With PBEsol, we obtain for Ta2W4Ga5B3 [C2] (remark: doubtful: the cell and its end members may not have kept one structure) a mixing enthalpy with respect to Immm TaW₂B₄ and Immm TaW₂Ga₄ of 282.1 meV per atom.